Simulation summary

InNi2PdSb (space group P3m1, no. 156) by PBEsol → formation energy from the elements -0.3 eV per atom